Si(110), H-capped at every top Si atom, with F in place of 2.4 H per nm² (A = 1.25 nm² per surface cell) was studied in HSE06//r²SCAN+rVV10 (remark: r2SCAN+rVV10 missed its lab check on level shifts), where its Ev of the slab's upper half relative to E_vac equals -5.49 eV and its vacuum-referenced CBM projected on the upper half of the slab equals -3.85 eV.
Within ωB97M-V/SMD//B3LYP-D4, the aqueous cleavage of the Ge-Si bond of Ge(OSiH3)(SiH3)2-SiH3 (a cluster model of SiGe under its native oxide) by water (extra explicit H2O: 3, medium: pure water, mechanism: direct with no adduct) (remark: this method missed its lab check; ωB97M-V's barriers for Ge and SiGe are far above those from measured etch rates) is found to have an overall free-energy barrier ΔG‡ (25 °C, largest climb from the reactants or any earlier minimum) of 165.1 kJ/mol and a log10 of the pseudo-first-order Eyring rate constant per bond in s⁻¹ at 25 °C in pure water of -16.1.